Computed values

With r²SCAN+rVV10 with HSE06 band edges, we obtain for the Pd3Sn(100)/PdP2O6(210) interface (remark: this method failed a lab check: a barrier's change between two metals on one substrate) a Schottky barrier height for electrons of 2.20 eV and a Schottky barrier height for holes of 1.76 eV.
Calculations on the junction between Si1−xSnx (x = 0.03125) and Si1−xGex (x = 0.5), pseudomorphic on Ge(001) with HSE06 with spin–orbit coupling yield a CBO (Si0.5Ge0.5 relative to Si0.96875Sn0.03125) of 0.359 eV, a VBO (Si0.96875Sn0.03125 relative to Si0.5Ge0.5) of -0.192 eV, a theoretical energy gap of Si0.96875Sn0.03125 of 0.500 eV and a theoretical energy gap of Si0.5Ge0.5 of 0.668 eV.
With r²SCAN+rVV10, we obtain for MgSe2(110) on top of tetragonal HfO2(100) an ideal work of separation of 1.07 J/m2, a minimum distance across the interface d_min of 1.98 Å and an interface dipole (ID) of 1.63 eV.
Calculations on Ba3As14(010) on top of KErTe2(10-14) with r²SCAN+rVV10 yield an ideal work of separation of 0.460 J/m2, a minimum distance across the interface d_min of 2.77 Å and an interface dipole (ID) of 0.276 eV.
With r²SCAN+rVV10, we obtain for V(100) on top of MgO(100) (remark: this method failed a lab check: work of separation) an ideal work of separation of 2.51 J/m2.
With r²SCAN+rVV10, we obtain for RuO2(100) on top of PbPo(100) (remark: this method failed a lab check: work of separation) an ideal work of separation of 0.858 J/m2.
Calculations on CdCl2 on In2Se3-tet with r²SCAN+rVV10 with HSE06 band edges (remark: this method failed a lab check: barrier for holes) yield a VBO (In2Se3-tet relative to CdCl2) of 3.43 eV.
With r²SCAN+rVV10, we obtain for TbNiSb(100) on top of Ge(100) an ideal work of separation of 1.78 J/m2, a minimum distance across the interface d_min of 2.23 Å and an interface dipole (ID) of -0.735 eV.
With r2SCAN, we obtain for the HfO2/Nb3Al interface (remark: a learned potential made the glass) a workfunction of the detached gate metal of 3.84 eV and an unrelaxed W_sep of 2.65 J/m2.
Calculations on the junction between β-(InxGa1−x)2O3 (x = 0.25) and β-AlxIn1−xGaO3 (x = 0.5), pseudomorphic on β-In0.5Ga1.5O3(−201) with a dielectric-dependent hybrid with spin–orbit coupling yield a CBO (β-Al0.5In0.5GaO3 relative to β-In0.5Ga1.5O3) of 0.268 eV, a theoretical energy gap of β-In0.5Ga1.5O3 of 4.42 eV and a theoretical energy gap of β-Al0.5In0.5GaO3 of 4.59 eV.
With r2SCAN, we obtain for the ZrO2/AuLa interface (remark: a learned potential made the glass) a workfunction of the detached gate metal of 2.76 eV and an unrelaxed W_sep of 3.16 J/m2.
With r²SCAN+rVV10 with HSE06 band edges, we obtain for the PaAs(100)/orthorhombic BaTiO3(100) interface (remark: this method failed a lab check: a barrier's change between two metals on one substrate) a Schottky barrier height for electrons of 0.323 eV and a Schottky barrier height for holes of 3.19 eV.
Calculations on the Zn(0001)/KSmS2(10-14) interface with r²SCAN+rVV10 with HSE06 band edges (remark: this method failed a lab check: a barrier's change between two metals on one substrate; 4f levels left out) yield a Schottky barrier height for electrons of 0.790 eV and a Schottky barrier height for holes of 2.30 eV.
With r²SCAN+rVV10, we obtain for rhombohedral GeTe(11-20) on top of AgAlTe2(101) an ideal work of separation of 0.582 J/m2, a minimum distance across the interface d_min of 2.67 Å and an interface dipole (ID) of -0.210 eV.
Calculations on the CaS(100)/SrS2(112) heterojunction with r²SCAN+rVV10 with HSE06 band edges yield a VBO (CaS relative to SrS2) of -1.31 eV and a CBO (CaS relative to SrS2) of -0.294 eV.
With r²SCAN+rVV10, we obtain for NbP(103) on top of ThSe2(001) a minimum distance across the interface d_min of 2.66 Å and an interface dipole (ID) of 0.318 eV.